Simulation summary

We ran r2SCAN meta-GGA on an Al–Be defect pair (Al_B–Be_B) in hexagonal BN (using measured cell parameters, net charge -1) (remark: such values missed their lab check) and found that its initial-state chemical shift of the nitrogen 1s binding energy for one atom 0.7 Å from the centre of the defect, referenced to the perfect lattice is -1.87 eV, its initial-state chemical shift of the nitrogen 1s binding energy for one atom 2.3 Å from the centre of the defect, referenced to the perfect lattice is -2.17 eV, its initial-state chemical shift of the nitrogen 1s binding energy for one atom 2.5 Å from the centre of the defect, referenced to the perfect lattice is -1.95 eV, its initial-state chemical shift of the nitrogen 1s binding energy for one atom 2.6 Å from the centre of the defect, referenced to the perfect lattice is -2.32 eV, its initial-state N 1s BE shift vs. pristine bulk (one atom at 2.7 Å from the defect center, lower-valued of 2 distinct environments there) is -1.77 eV and its initial-state N 1s core-level binding energy shift relative to the pristine crystal for an atom 2.7 Å from the defect center (higher value of 2 inequivalent site types at that distance) is 0.02 eV.
When a Li–P defect pair (Li_Ga–P_N) in wurtzite GaN in P6₃mc, No. 186 (charge state -2) is calculated with r2SCAN meta-GGA (remark: such values missed their lab check), the ΔE_B(N 1s) relative to the perfect crystal (initial state, mean of 3 atoms 2.4 Å from the defect centre) is -1.92 eV and the initial-state chemical shift of the nitrogen 1s binding energy for one atom 3.8 Å from the centre of the defect, referenced to the perfect lattice is -0.70 eV.